{"compound": "ReO3-type MoO3", "space_group": "Pm-3m, cubic", "method": "PBEsol", "bulk modulus [GPa]": 224}
{"compound": "Al5GaAs6", "space_group": "P31m, trigonal", "method": "r2SCAN", "bulk modulus [GPa]": 75}
{"compound": "AgLiTa2S6", "space_group": "Cmmm, orthorhombic", "system": "at 1.5 GPa", "method": "rev-vdW-DF2", "volume [Å³ per atom]": 20}
{"compound": "SiMo4Ge7", "space_group": "Pm", "system": "+0.5% biaxial strain in the (001) plane", "method": "PBEsol", "volume [Å³ per atom]": 15}
{"compound": "LaCo2B2", "space_group": "I4/mmm, tetragonal", "method": "SevenNet-l3i5 (machine-learned potential)", "volume [Å³ per atom]": 13}
{"compound": "Ba2HfPbO6", "space_group": "P4/mmm, tetragonal", "system": "-0.75% biaxial strain in the (001) plane", "method": "HSE06@PBE", "remark": "doubtful: the step to a band edge, which was taken from another method's bands, may not hold here", "calculated band gap [eV]": 1.9}
{"compound": "CdZn3Se2Te2", "space_group": "Pm, monoclinic", "system": "-2.4% biaxial strain in the (001) plane", "method": "HSE06@PBE", "calculated band gap [eV]": 1.4}
{"compound": "Ge3SSe2", "space_group": "Immm, orthorhombic", "method": "PET-MAD-S 1.6 (machine-learned potential)", "remark": "without LO-TO splitting", "highest zone-center phonon [cm⁻¹]": 174}
{"compound": "IrNiCu2Al4", "space_group": "Pmmm", "method": "PET-OMat-S (machine-learned potential)", "lowest optical phonon at the zone centre (negative if imaginary) [cm⁻¹]": 76.66}
{"compound": "InGa2AlO6", "space_group": "Cm, monoclinic", "system": "-1% biaxial strain in the (010) plane", "method": "MACE-MPA-0 (machine-learned potential)", "energy relative to the unstrained cell [meV/atom]": 2.032, "mean in-plane stress, positive in tension [GPa]": -2.832}
{"compound": "Co2Au3", "space_group": "R-3m, rhombohedral", "method": "PBEsol", "magnetic moment [μB per atom]": 0.7}
{"compound": "Ba2SrTi3O9", "space_group": "Pm, monoclinic", "system": "-1.2% biaxial strain in the (001) plane", "method": "r²SCAN+rVV10", "hole mass (harmonic mean over directions) [m_e]": 1.235}